r2SCAN run on Ga2HgO4 [Fd-3m, No. 227] finished: effective mass of electrons = 0.17 m_e
r²SCAN+rVV10 run on BiPbS2Br [P2_1/m, No. 11] finished: effective mass of electrons = 0.35 m_e